DFT results

Ir2Co2SiGe (P4mm), periodic 1/1 multilayer by MS2 -> spin polarization ratio near the Fermi energy -20.01 %, maximum local spin moment 1.237 Bohr magnetons